[HSE] RbKZnSe (F-43m), on the lattice of RbKZnTe: calculated band gap = 2.26 eV
[HSE06+D3] monoclinic titanium tin sulfide Ti4SnS10 (C2/m, no. 12), +2.4% biaxial strain in the (001) plane: calculated band gap = 0.96 eV
[HSE] rhombohedral intermetallic Pt2AgIn4 (R-3m, no. 166): calculated band gap = 0.00 eV
[r²SCAN] tetragonal rubidium copper gold iodide Rb2CuAuI6 (I4/mmm, no. 139) (remark: doubtful: two programs disagree under PBEsol): calculated band gap = 0.73 eV
[HSE] NiAg3 (P63/mmc): calculated band gap = 0.00 eV
[DFT-LDA] HfTa (Pm-3m), -2.25% biaxial strain in the (001) plane: calculated band gap = 0.00 eV
[r²SCAN+D4] C10H10F6IN2P (C2/m): calculated band gap = 3.84 eV
[HSE] tetragonal As2CuIrLa2O2 (P-4m2, no. 115), -4.5% biaxial strain in the (001) plane: calculated band gap = 0.00 eV
[r²SCAN] tetragonal tin antimonide SnSb3 (I4/mmm, no. 139): calculated band gap = 0.00 eV
[rMS-RPBEl] cubic tungsten oxide WO2 (Fm-3m, no. 225): calculated band gap = 0.00 eV
[LC-ωPBE] monoclinic lead tin selenide Pb5SnSe6 (C2/m, no. 12): calculated band gap = 4.30 eV
[HSE] hexagonal AlHPRb (P6_3mc, no. 186): calculated band gap = 3.01 eV
[r²SCAN] orthorhombic manganese iron nitride MnFe3N4 (Fmm2, no. 42): calculated band gap = 0.00 eV
[MS-PBEl] AlB2-type B2Nb (P6/mmm, no. 191): calculated band gap = 0.00 eV; vs measured: band gap 0 eV (AlB2 type, a metal, no gap)
[OFR2] CoAu3Ta4 (P-3m1): calculated band gap = 0.00 eV
[HSE12] Y3NbO7 (Pnma), on the lattice of La3NbO7: calculated band gap = 4.85 eV
[HSE] φ-AgIn2 (I4/mcm), +1.5% uniaxial strain along [001]: calculated band gap = 0.00 eV; vs measured: unstrained AgIn2 (C16, I4/mcm): band gap 0 eV (a metal, no gap)
[vdW-DF3-opt2] tetragonal Hg2MgS2Se (I4mm, no. 107): calculated band gap = 0.00 eV
[HSE] monoclinic As2Mg2PSbSi2 (C2, no. 5), on the lattice of Cd2Si2SbPAs2: calculated band gap = 1.68 eV
[HSE] hexagonal CO5PuRb (P6_3/mmc, no. 194): calculated band gap = 4.48 eV
[HSE] triclinic indium tin sulfide In2SnS5 (P1, no. 1): calculated band gap = 2.55 eV
[HSE] monoclinic gallium indium oxide GaInO3 (P2/m, no. 10): calculated band gap = 2.31 eV; vs measured: GaInO3 (β-Ga2O3 type, C2/m): band gap 3.3 eV (approximate)
[HSE06+D3] trigonal magnesium gallium sulfide Mg2Ga2S5 (P-3m1, no. 164): calculated band gap = 2.45 eV
[DFT-LDA] tetragonal scandium rhodium tin germanide Sc2Rh4SnGe (P4/nmm, no. 129): calculated band gap = 0.00 eV
[DFT-LDA] monoclinic BrH3KN (P2_1, no. 4): calculated band gap = 3.79 eV
[HSE] SrFeCr2O8 (P-3m1), +1% uniaxial strain along [11-20]: calculated band gap = 0.00 eV
[HSE12s] tetragonal cesium silver bromide CsAgBr2 (P4/nmm, no. 129): calculated band gap = 3.18 eV
[r²SCAN] orthorhombic CCaO3 (Pmmn, no. 59), on the lattice of SrCO3: calculated band gap = 4.79 eV
[optB88-vdW] tetragonal Cl (I4/mmm, no. 139): calculated band gap = 0.00 eV
[PBEsol+DMFT] orthorhombic iridium molybdenum oxide IrMoO5 (Amm2, no. 38), at 4 GPa: calculated band gap = 0.00 eV
[HSE] monoclinic AlAsInSb (P2_1/m, no. 11), on the lattice of InAlPSb: calculated band gap = 0.00 eV
[HSE] rhombohedral C3LuNY7 (R3m, no. 160): calculated band gap = 0.00 eV